First-principles data

| formula | symmetry | case | measured | theory | remark | result |
|---|---|---|---|---|---|---|
| Rb4HfSe4 | I-42m | +0.75% biaxial strain in the (001) plane | - | HSE06 | - | unit-cell parameter a 8.175 Å; calculated density 2.995 g/cm³; nearest-neighbor distance averaged over all atoms 2.889 Å; shortest Hf nearest-neighbour distance 2.520 Å; distance from Hf to its farthest first-shell neighbor 2.520 Å; out-of-plane strain ε⊥ for the (001) orientation -0.316 % |
| KAsS3 | Immm | - | - | PBEsol | - | mean atomic volume 26.6 Å³/atom |
| Y3GaAl3P7 | R3m | - | - | PBEsol | - | formation energy from the elements -0.65 eV per atom |
| LaScWO6 | P312 | on the lattice of LaAlWO6 | - | DD-RSH-CAM | - | calculated Eg^dir 6.039 eV |
| MnAu2 | I4/mmm | - | - | HSE06 | - | B0 116 GPa |
| Mo4IrRhCo2 | P4/mmm | - | - | HSEsol | - | B0 323 GPa |
| HfZr4Se5Te5 | P3m1 | - | - | r²SCAN+rVV10 | - | unit-cell parameter a 3.887 Å; unit cell dimension c 32.50 Å; calculated density 6.154 g/cm³; nearest-neighbor distance averaged over all atoms 2.773 Å; shortest Te nearest-neighbour distance 2.865 Å; distance from Te to its farthest first-shell neighbor 2.916 Å |
| Y2InGa2N5 | I4mm | - | - | PET-OMAD-S (machine-learned potential) | without LO-TO splitting | highest optical phonon frequency at Γ 761 cm⁻¹ |
| hafnium(IV) selenide (HfSe2) | Pa-3 | - | - | rev-vdW-DF2 | - | formation energy from the elements -1.05 eV per atom |
| Pb2ScBiO6 | R-3 | +0.75% uniaxial strain along [0001] | - | HSE06 | - | unit-cell parameter a 5.844 Å; unit cell dimension c 14.36 Å; calculated density 8.966 g/cm³; nearest-neighbor distance averaged over all atoms 2.186 Å; shortest Sc nearest-neighbour distance 2.114 Å; distance from Sc to its farthest first-shell neighbor 2.114 Å |
| elemental nitrogen (N) | P6_3/mmc | - | N2 (solid): refractive index 1.22 (at 488 nm, 60 K) | r²SCAN+D3(BJ) | - | optical reflectance for 589 nm light 2.790 %; refractive index at a wavelength of 589 nm 1.401; k (589 nm) 0.000; refractive index at a wavelength of 193 nm 1.532; k (193 nm) 0.000 |
| RbK4LiAs2 | R-3m | - | - | HSE06 | - | mean atomic volume 33.3 Å³/atom |